Calculated properties

- monoclinic GaAlIn4P3As3 (space group Cm, No. 8): PBE alloy formation enthalpy from the P1 parent compounds In4Ga2P3As3 and In4Al2P3As3 -2.097 meV atom⁻¹